First-principles data

Calculations on MoWO5 [I4mm, #107] with PW91 yield a volume of 17.9 Å³/atom. Calculations on Sn3GeSi2N8 [Pm] (at 2 GPa) with DFT (PBEsol) yield a mean electron mass of 0.26 m_e. Calculations on B2 AuCd [Pm-3m, #221] with DFT (PBE) yield a density of 13.20 g/cm³, a mean distance to the nearest neighbour of 2.935 Å, a lattice constant a of 3.389 Å and a mean distance from the Cd site to its 8 nearest neighbours of 2.935 Å. Measurements on AuCd (Pm-3m) find a = 3.34 Å (CsCl type). Measurements on AuCd (trigonal, P31m) find a density of 14.02 g/cm³ (298 K, X-ray density, X-ray diffraction). With WC, we obtain for a 2D form of PbSnO2 (+1% equibiaxial in-plane strain) an energy relative to the unstrained cell of 1.114 meV/atom and a mean in-plane stress, positive in tension of 0.636 N/m. With DFT (PBEsol), we obtain for Sc2InAlO6 [R3] an energy of formation of -2.93 eV/atom. Calculations on rock-salt YN [Fm-3m] (-1.6% biaxial strain in the (001) plane) with DFT (r2SCAN) yield an energy relative to the unstrained cell of 9.698 meV/atom and a mean in-plane stress, positive in tension of -6.675 GPa. With DFT (PBE), we obtain for thallium monobromide (TlBr) [F-43m, #216] (using the TlCl cell parameters) a mean electron mass of 0.65 m_e. In experiments on unstrained TlBr (cubic, Pm-3m), the electron mass is 0.5 m_e (polaron). With PET-OMat-S (machine-learned potential), we obtain for ScCu3In2O6 [C2/m] (-0.8% biaxial strain in the (001) plane) an energy relative to the unstrained cell of 1.004 meV/atom and a mean in-plane stress, positive in tension of -1.462 GPa. Calculations on ZrSi2N4 [R3m, #160] (+3.6% biaxial strain parallel to (0001)) with DFT (PBEsol) (remark: without LO-TO splitting) yield a top optical phonon of 918 cm-1. With RPBE, we obtain for Al8C3Si3 [Cm, #8] (+1% biaxial strain parallel to (001)) a density of states within about 0.4 eV of the Fermi level of 0.187 states/eV per atom. With WC, we obtain for Cd2SeTe [P3m1] a volume of 30.9 Å³/atom. Calculations on VNbO4 [Cmmm, #65] (AFM, alternating (001) planes) with HSE03 yield a largest spin moment on one atom of 1.456 μB.